- Ca3InNSb2 [Immm]: MS1 formation energy -0.8 eV per atom
- orthorhombic SnSb3 [Pmm2, No. 25]: DFT-PBEsol (remark: doubtful: it relaxed to a cell whose proportions differ from the given one's by over 8%) density of states within about 0.2 eV of the Fermi level 0.499 states/eV per atom, mean Fermi velocity 6.858 10⁵ m/s, energy relative to the R-3m structure 10.02 meV/atom
- L12 FePd3, spins ferromagnetic: r2SCAN+SOC density of states within about 0.4 eV of the Fermi level 0.743 states/eV per atom, largest spin moment on one atom 3.506 μB, largest orbital moment on one atom, in size 0.061 μB [experimental value: FePd3 (Cu3Au type, Pm-3m): ordered moment 2.73 μB (for Fe, 300 K, neutron diffraction and magnetization)]
- tetragonal MnFe [P4/mmm, No. 123]: TM (remark: doubtful) formation energy 0.1 eV per atom